Calculated properties

r2SCAN predicts that LuInF6 in Fm-3m (gap: HSE06, wavelength: 300, thickness: 500) has a calculated Kane energy of the transition across the least direct gap of 1.23 eV.